Simulation summary

* LuScMn<sub>2</sub>Si<sub>2</sub> (P2<sub>1</sub>/c): r²SCAN calculated E<sub>g</sub> 0.00 eV
* calcium sulphate (CaSO<sub>4</sub>) (P-3): DD-r2SCANH calculated E<sub>g</sub> 10.53 eV
* NaHgAs (F-43m): r2SCAN+rVV10 calculated E<sub>g</sub> 0.00 eV
* ordered ThHf<sub>0.5</sub>Zr<sub>1.5</sub>Se<sub>3</sub>S<sub>3</sub> (P1): HSE calculated E<sub>g</sub> 2.02 eV
* CaZrO (P3m1): r²SCAN calculated E<sub>g</sub> 0.00 eV
* K<sub>2</sub>Fe<sub>2</sub>TiO<sub>6</sub> (C222<sub>1</sub>): HSE calculated E<sub>g</sub> 4.44 eV
* Cs<sub>3</sub>CoFe<sub>3</sub>O<sub>8</sub> (P3m1): HSE calculated E<sub>g</sub> 2.65 eV
* LaMn<sub>3</sub>AlN<sub>4</sub> (P4<sub>2</sub>/m): HSE calculated E<sub>g</sub> 0.89 eV
* Li<sub>4</sub>AgTiSi<sub>2</sub>O<sub>9</sub> (P4mm): HSE calculated E<sub>g</sub> 2.23 eV
* Ba<sub>5</sub>TbTe<sub>3</sub> (P-1): r²SCAN (remark: 4f levels left out) calculated E<sub>g</sub> 0.00 eV
* MgReN3 (Ama2): HSE calculated E<sub>g</sub> 2.60 eV
* KLaGe (Pnma): HSE calculated E<sub>g</sub> 1.04 eV
* Hf<sub>2</sub>SnO<sub>5</sub> (Pnma): r2SCAN+rVV10 calculated E<sub>g</sub> 2.34 eV
* InI (Cmcm): HSEsol calculated E<sub>g</sub> 1.39 eV
* Cu<sub>4</sub>SiTe<sub>4</sub> (P222<sub>1</sub>): HSEsol calculated E<sub>g</sub> 0.00 eV
* NiAs-type BaO (P63/mmc): HSE calculated E<sub>g</sub> 3.80 eV; vs measured: BaO (cubic, Fm-3m): band gap 3.8 eV (300 K)